wolframite-type scandium tantalate, (010) biaxial strain, ε = -0.75% / HLE17 / calculated band gap 4.11 eV